- amorphous Ga$_2$O$_3$ (a-Ga$_2$O$_3$), Ga atom (bonded to 4 O; 3.02 Å from the defect) at an O vacancy (charge +2; the missing O was bonded to 3 Ga; nearest metals Ga at 2.2 Å, Ga at 2.5 Å, Ga at 2.5 Å, Ga at 3.0 Å and Ga at 3.6 Å): r²SCAN (remark: not checked against measurements; a learned potential made the glass; without the cell's charged background, about 0.2 eV higher per unit of positive charge; with the core hole its sign may differ) initial-state Ga 1s binding-energy shift (relative to its element's mean in the defect-free film) 0.06 eV, initial-state Ga 1s binding-energy shift (relative to the same atom without the defect) 0.04 eV